[DFT (PBEsol)] WCo2Cu [I4/mmm], at 5 GPa: volumetric mass density = 13.35 g cm⁻³, mean distance to the closest neighbouring atom = 2.492 angstrom, average distance from the Cu site to its 14 nearest neighbors = 2.648 angstrom
[r2SCAN meta-GGA] CoPd2CuSn4 [P3m1]: volumetric mass density = 8.926 g cm⁻³, mean distance to the closest neighbouring atom = 2.608 angstrom, a = 4.051 angstrom, c-axis lattice parameter = 10.61 angstrom, average distance from the Pd site to its 8 nearest neighbors = 2.734 angstrom
[DFT (PBEsol)] SrMoTeO6 [P312]: volumetric mass density = 5.117 g cm⁻³, mean distance to the closest neighbouring atom = 2.023 angstrom, a = 5.402 angstrom, c-axis lattice parameter = 5.228 angstrom, average distance from the Mo site to its 6 nearest neighbors = 1.938 angstrom
[HSE06 hybrid DFT] InIrF6 [R-3]: volumetric mass density = 6.227 g cm⁻³, mean distance to the closest neighbouring atom = 2.019 angstrom, a = 5.227 angstrom, c-axis lattice parameter = 14.23 angstrom, average distance from the Ir site to its 6 nearest neighbors = 2.009 angstrom